First-principles data

- La2Mg4RuAg (Amm2): r2SCAN maximum ρλ over the transport axes 31.3 ×10⁻¹⁶ Ω m²